Computed values

TaNiP8 (space group P-31c) by r2SCAN => ΔH_f -0.3 eV per atom
La8RhPt2 (space group C2/m) by r2SCAN => ΔH_f -0.6 eV per atom
Ca2OSe (space group P4/nmm) by r2SCAN => ΔH_f -2.7 eV per atom
Cs2MnSiO4 (space group Cmc21) by r2SCAN+U => ΔH_f -2.4 eV per atom
LaPdPt2Al2 (space group P-3m1) by r2SCAN => ΔH_f -1.2 eV per atom
PdAu6Sn (space group P-6m2) by r2SCAN => ΔH_f -0.1 eV per atom
HfPd4Au2 (space group P1) by r2SCAN => ΔH_f -0.5 eV per atom
Ag3Al2F9 (space group R-3c) by r2SCAN => ΔH_f -2.6 eV per atom